[MS-B86bl] Mn₄CP in No. 97: density of states N(E) averaged over approximately E_F ± 0.2 eV = 0.745 states/eV per atom, spin polarization near the Fermi level = 28.40 %, largest atomic spin magnetic moment = 2.313 Bohr magnetons
[rVV10+U] La4P3Sb in Cmmm, on the lattice of Y4P3Sb: density of states N(E) averaged over approximately E_F ± 0.2 eV = 0.161 states/eV per atom
[rVV10] GaPtLaAg₂ in No. 107, on the lattice of Mg2LaPtGa: density of states N(E) averaged over approximately E_F ± 0.2 eV = 0.459 states/eV per atom
[PBEsol] RhNb₃ in No. 225: density of states N(E) averaged over approximately E_F ± 0.2 eV = 0.665 states/eV per atom, average electron speed at the Fermi level = 3.611 10⁵ m/s